First-principles data

Task: estimate the ωB97X-D3(BJ) result for gaseous AlMe(OAc)⁻ (singlet, anion of: (acetato)(methyl)aluminium).
Answer: zero-point vibrational energy 2.332 eV

Q: What does ωB97X-D3(BJ) give for MoCl₄ + H₂O → MoH(OH)Cl₄ (gas phase, oxidative addition)?
A: The ΔS‡(298 K, 1 bar) from separated reactants on the triplet surface is -141.3 J/(mol K) and the zero-point energy contribution to the activation enthalpy relative to the separated reactants on the triplet pathway is -1.9 kJ mol⁻¹.

Task: estimate the CCSD(T)//ωB97X-D3(BJ) result for the gas-phase dissociative ionization e⁻ + Si(allyl)Me3 → SiMe3 + allyl⁺ + 2 e⁻ (remark: not checked against measurements).
Answer: thermodynamic energy threshold E_thr at 0 K 11.40 eV

Task: estimate the r²SCAN result for fluorine interstitial defect in a-Ga-Zn-O, Ga/Zn = 1/2 (at a site where it rests at charge -1 as a fluoride ion, with F bonded to Zn at 2.04 Å, Zn at 2.11 Å, Zn at 2.15 Å, Fermi level at the conduction band minimum, against ½F2) (remark: a learned potential made the glass; not checked against measurements; one site in one model).
Answer: defect formation energy, q = -1 -3.46 eV

Q: What does rev-vdW-DF2//r²SCAN+rVV10 give for the reaction Hf* + 4 F* + 2 Zn(C2H5)2(g) → Hf vacancy + HfF2(C2H5)2(g) + 2 ZnF(C2H5)(g) at a top Hf atom (originally bonded to already come out onto the surface, 6.3 Å from its site, and has 6 F) on F-covered monoclinic HfO₂(1̄11), 18.3 F atoms/nm² (in a rebuilt form of the surface, 1.31 nm² cell) (remark: r2SCAN+rVV10 missed its lab check on which materials etch; the surface has many rebuilt forms, and lower ones may exist; the surface is metastable, as it has a lower form)?
A: The overall energy of reaction per atom etched is 4.43 eV.

Task: estimate the ωB97M-V/SMD//B3LYP-D4 result for the second transition state for cleavage of the Si–Ge bond in the SiGe cluster model SiH(GeH₃)(SiH₃)-GeH₃ by OH⁻ in water (3 further explicit waters, etchant at 1 mol/L, direct path with no adduct; at this point: H transfer).
Answer: IAO net charge q(Si) of the central atom 0.72 e and IAO atomic charge on the departing Ge atom -0.10 e

Task: estimate the r²SCAN result for interstitial Sn in β-Ga2O3 [C2/m] (in the lowest form on its migration path) (remark: a rival form or path lies close; not checked against measurements).
Answer: lowest eigenvalue of the elastic dipole tensor in charge state +2, with the Fermi level at the VBM (positive for lattice expansion) 22.5 eV, intermediate principal component of the defect elastic dipole in charge state +2, Fermi energy at the valence-band maximum, positive for a defect that expands the host 30.3 eV and maximum principal elastic dipole, charge +2, E_F − E_VBM = 0 (positive for expansion) 33.6 eV

Q: What does r²SCAN give for the coincidence interface of Si-terminated CoSi2(111) with β-Si3N4(0001) (matched at 4:1 surface cells, rotated by 0°, Si3N4 strained by -1.2% and -1.2%) (remark: an idealized interface)?
A: The closest Co-N contact distance between the two sides of the interface is 2.93 Å, the closest Co-Si contact distance between the two sides of the interface is 2.30 Å, the closest Si-N contact distance between the two sides of the interface is 1.77 Å and the shortest Si-Si distance across the interface is 2.60 Å.

Q: What does PBEsol ΔSCF on r²SCAN+rVV10 geometries give for an N atom (in N2; bonded to N, and to Ir of the surface) of reacted N2O (split into N2 (on Ir) and O (on Ir)) on 0.25 ML O(fcc)/Ir(111)-(2×2) (coverage 0.98 per nm²) (remark: not checked against measurements; other products may be lower)?
A: The N 1s binding energy shift relative to N bonded to N in gas-phase N₂O, after adding the work function of the adsorbate-free surface is -2.17 eV.

Task: estimate the optB88-vdW//rev-vdW-DF2 result for the surface reaction HCOOH_ads → CHOH_ads + O_ads on Rh(111) with 3.0 × 10¹⁴ cm⁻² of preadsorbed CH₂CHCH₂ (1.01 nm² cell) (remark: the same calculation in rev-vdW-DF2 missed its lab check on clean surfaces' barriers).
Answer: intrinsic activation energy of the surface step, from the adsorbed reactant 0.86 eV, reverse barrier referenced to the products adsorbed separately 0.70 eV, energy of the activated complex relative to the reactant in the gas phase 0.27 eV and ΔE_a,app (covered − clean), with gas-phase reference states 0.00 eV

Task: estimate the scalar-relativistic r²SCAN result for the isolated neutral H–Lu diatomic system (lowest electronic state found, classical scattering by the repulsive part of the potential, H striking Lu at rest, by laboratory energy) (remark: not checked against measurements).
Answer: nuclear stopping cross section at 101 eV 1.33 eV Å², nuclear stopping cross section at 302 eV 1.94 eV Å², nuclear stopping cross section at 1006 eV 2.52 eV Å² and nuclear stopping cross section at 3017 eV 2.80 eV Å²

Task: estimate the r²SCAN+rVV10 result for the etch step (*Si)SiH(OH)2 + HF(g) + H2O(g) → *SiH + H2O(g) + SiHF(OH)2(g) (HF breaking the last Si-Si back bond, with H2O as the proton's relay) on H-terminated Si(111) with one H per top-layer Si atom (1.15 nm² cell) (remark: not checked against measurements).
Answer: combined adsorption energy of the two reactant molecules before reaction (negative = exothermic) -1.13 eV, ΔE_r from isolated reactants to desorbed products -1.42 eV, energy of the adsorbed product state with respect to the separated reactants -1.93 eV and ΔE_des for both gaseous products 0.52 eV

Task: estimate the B2GP-PLYP-D3(BJ)//ωB97X-D3(BJ) result for gaseous RuHCl2 (name: dichlorohydridoruthenium) (remark: not checked against measurements).
Answer: vertical ionisation energy (VIE) 9.91 eV, ionization energy (adiabatic) 9.54 eV, electron affinity (vertical) 2.37 eV, AEA 2.53 eV and VDE (anion) 2.71 eV

Task: estimate the r²SCAN+rVV10//rev-vdW-DF2 result for the elementary step CH₃CH₂C(O)CHCCHCHCH* + O* → CH₃CHC(O)CHCCHCHCH* + OH* on Ru(0001) (remark: the same calculation in rev-vdW-DF2 missed its lab check; the barrier may be too low, as DFT didn't follow the whole path).
Answer: transition-state energy relative to the separately adsorbed reactants 1.27 eV

Task: estimate the r²SCAN result for C on O's site next to Si on Zr's site in monoclinic ZrO2 [P21/c] (charge +2, on the O site with 3 Zr at 2.05 to 2.16 Å) (remark: such values missed their lab check).
Answer: initial-state chemical shift of the oxygen 1s binding energy for one atom 1.9 Å from the centre of the defect, referenced to the perfect lattice 1.49 eV, initial-state chemical shift of the oxygen 1s binding energy for one atom 2.0 Å from the centre of the defect, referenced to the perfect lattice 1.06 eV, initial-state chemical shift of the oxygen 1s binding energy for one atom 2.3 Å from the centre of the defect, referenced to the perfect lattice 0.59 eV, initial-state chemical shift of the oxygen 1s binding energy for one atom 2.4 Å from the centre of the defect, referenced to the perfect lattice 0.67 eV, initial-state chemical shift of the oxygen 1s binding energy for one atom 2.7 Å from the centre of the defect, referenced to the perfect lattice 0.63 eV and initial-state chemical shift of the oxygen 1s binding energy for one atom 2.8 Å from the centre of the defect, referenced to the perfect lattice 0.64 eV

Q: What does ωB97M-V//ωB97X-D3(BJ) give for the gas-phase dissociation MeNH2 → CH2NH2 + H (parent molecule: methylamine) (remark: not checked against measurements)?
A: The D_0 is 3.89 eV.

Q: What does PBE0-D3(BJ)//ωB97X-D3(BJ) give for the gas-phase dissociative electron attachment e⁻ + Ir(NMe2)2 → Ir(NMe2)⁻ + NMe2 (remark: not checked against measurements)?
A: The thermodynamic energy threshold E_thr at 0 K is 2.52 eV.

Task: estimate the r²SCAN + a Boltzmann size-effect model result for Au₂Y [I4/mmm] ((001) top surface, current along [100], single crystal with fully diffuse surfaces) (remark: not checked against measurements; its bulk resistivity comes from a calculation that missed its lab check).
Answer: 295 K resistivity of a square nanowire, 5 nm × 5 nm cross-section 40.7 μΩ cm, 295 K resistivity of a square nanowire, 10 nm × 10 nm cross-section 26.5 μΩ cm and 295 K resistivity of a square nanowire, 20 nm × 20 nm cross-section 19.2 μΩ cm

Task: estimate the binary-encounter-Bethe (BEB) theory on Hartree-Fock orbitals with an ωB97M-V threshold result for gaseous GaHI (name: hydridoiodogallium) (remark: not checked against measurements).
Answer: total electron impact ionisation cross-section at 70 eV 8.95 Å², total electron impact ionisation cross-section at 100 eV 8.24 Å², total electron impact ionisation cross-section at 200 eV 6.16 Å², total electron impact ionisation cross-section at 500 eV 3.59 Å² and total electron impact ionisation cross-section at 1000 eV 2.21 Å²

Task: estimate the scalar-relativistic Hartree-Fock result for the isolated neutral Si–W diatomic system (lowest electronic state found, head-on collision, by centre-of-mass energy) (remark: not checked against measurements).
Answer: minimum interatomic separation R_min in a collision at 300 eV 0.800 Å, minimum interatomic separation R_min in a collision at 1000 eV 0.563 Å and minimum interatomic separation R_min in a collision at 3000 eV 0.3937 Å

Task: estimate the r²SCAN+rVV10 result for layered hexagonal ZnO alloyed with Cd (50% of the cation sublattice), flat layers imposed (stress-free, one quasi-random Zn24Cd24O48 cell) (remark: not checked against measurements).
Answer: ΔE relative to wurtzite 55.5 meV per formula unit

Task: estimate the r²SCAN+rVV10 result for polar orthorhombic (space group No. 29) ZrO₂ co-substituted with Y (6.25% of cation sites) and Ge (3.12% of cation sites) plus compensating O-site vacancies (1.56% of O sites) (stress-free, one quasi-random Zr29Y2GeO63 cell).
Answer: average transverse effective charge Z*_T of Y 4.03 e, average transverse effective charge Z*_T of Zr 5.34 e, average transverse effective charge Z*_T of Ge 3.98 e and average transverse effective charge Z*_T of O -2.65 e

Q: What does RPBE//r²SCAN+rVV10 give for the etch step (*NH)2(*O)SiF + HF(g) + H2O(g) → (*NH)(*O)SiF2···*NH2 + H2O(g) (HF adding across the Si-N back bond, with H2O as the proton's relay; NH in place of two of the site's O neighbours) on OH-covered SiO₂ (101) surface (α-cristobalite model) with 4.9 (Si-O)3Si-OH groups per nm² (1.63 nm² cell) (remark: r2SCAN+rVV10 missed its lab check on barriers)?
A: The activation energy from the adsorbed state is 1.02 eV, the energy of the transition state relative to the isolated reactants is 0.38 eV and the backward barrier from the adsorbed product state is 0.58 eV.

Task: estimate the rev-vdW-DF2 result for the splitting of surface-bound SiBr₂CH₃ into surface-bound CH₃ and SiBr₂ on the Si-terminated (210) face of TiSi (b shortest, a longest).
Answer: C–Si distance in the transition state, breaking bond 3.04 Å, ν_imag of the transition state (magnitude, slab frozen) 90 cm-1, net Bader charge of the adsorbate at the transition state -0.82 e and zero-point energy contribution to the forward activation barrier -0.07 eV

Task: estimate the r²SCAN+rVV10//rev-vdW-DF2 result for the OH adsorbate layer on the Si termination of hexagonal MoSi₂(101̄1) (1.07 nm² cell) (remark: not checked against measurements; lies above a mixture of thinner and denser layers in rev-vdW-DF2).
Answer: E_form per adsorbate (mean, 5.6 nm⁻², reference states H₂O(g), H₂(g)) -1.21 eV

Task: estimate the r²SCAN result for an O atom (bonded to 3 In and 1 Zn; 3.68 Å from the defect) at an O vacancy (charge 0; the missing O was bonded to 3 In; nearest metals In at 1.3 Å, In at 2.2 Å, In at 3.0 Å, Zn at 3.3 Å and In at 3.3 Å) in amorphous oxide with a metal composition of In:Ga:Zn = 5:1:6 (remark: such values missed their lab check; a learned potential made the glass; includes a lasting rearrangement of the glass; the sign means little, as η is near 1).
Answer: ¹⁷O quadrupole coupling constant (C_Q) 1.37 MHz and asymmetry η_Q of the quadrupole coupling tensor 0.92

Q: What does PBE0-D3(BJ)//ωB97X-D3(BJ) give for the gas-phase dissociation Ti(MeCp)F3 → TiF3 + MeCp (remark: not checked against measurements)?
A: The D_0 is 3.06 eV.

Task: estimate the RPBE//r²SCAN+rVV10 result for the reaction Pd(NH3)* + NH3(g) → Pd(NH3)2* at a top Pd atom (originally bonded to 4 Cl) on α-PdCl₂ (110) (1.55 nm² cell) (remark: not checked against measurements).
Answer: ligand-uptake reaction energy -1.31 eV

Task: estimate the scalar-relativistic r²SCAN result for an isolated pair of neutral Mg and S atoms (lowest electronic state found, spin-unrestricted).
Answer: ⟨S²⟩ value at R = 0.9 Å 0.00, ⟨S²⟩ value at R = 1 Å 0.00, ⟨S²⟩ value at R = 1.1 Å 0.00, ⟨S²⟩ value at R = 1.2 Å 0.00, ⟨S²⟩ value at R = 1.3 Å 0.00 and ⟨S²⟩ value at R = 1.4 Å 0.00

Task: estimate the RPBE + transition-state theory with a kT/h prefactor result for Si dangling-bond defect of the N_2O≡Si type near the interface of Si₄O₅N₂ on Si(001) (4.1 Å into the amorphous Si4O5N2 from interface 1, total charge 0, reaction: Si-H + H′2 → Si-H′ + HH′) (remark: one path at one site in one model; not checked against measurements).
Answer: log10(k_f/s⁻¹) with zero-point energy correction at 125 °C -11.1, log10(k_f/s⁻¹) with zero-point energy correction at 400 °C -1.0, log10(k_rev/s⁻¹) with zero-point energy correction at 125 °C -26.6 and log10(k_rev/s⁻¹) with zero-point energy correction at 400 °C -10.2

Task: estimate the harmonic transition-state theory on r²SCAN+rVV10//rev-vdW-DF2 result for the reaction SiCl3I* → SiCl3* + I* on Si-terminated CoSi2(111) (remark: the same calculation in rev-vdW-DF2 missed its lab check on barriers).
Answer: log10 k_f(200 °C) in s⁻¹ 7.7, log10 k_f(300 °C) in s⁻¹ 8.6, log10 k_f(400 °C) in s⁻¹ 9.2, log₁₀(k_−1/s⁻¹), reverse step, per site with θ = 1 for each reacting adsorbate, T = 300 °C -5.3 and log10 of the reactive sticking coefficient at 300 °C -4.2

Q: What does ωB97M-V//ωB97X-D3(BJ) give for gaseous NbO (name: niobium monoxide)?
A: The cation relaxation energy (E_relaxed − E_neutral geometry) is -0.05 eV and the energy of the optimised anion relative to the vertically formed anion is -0.01 eV.